Simulation summary

Cl-doped 2H-MoS2 (P63/mmc, 6.25% of S sites substituted, 2.3×10²¹ cm⁻³), bulk layered crystal, periodic array of neutral dopants, at the undoped r2SCAN+rVV10 lattice, site symmetry 3m, no spin-orbit coupling / TASK on r²SCAN+rVV10 geometries (remark: not checked against measurements; another form is close in energy, and other methods may prefer it; its carriers are neither clearly free nor bound; the conduction band edge is ill-defined) / shift on doping of the fourth-lowest level into which the conduction band edge splits (majority spin): 0.031 eV / spectral weight of the fourth-lowest level into which the conduction band edge splits (majority spin): 13 %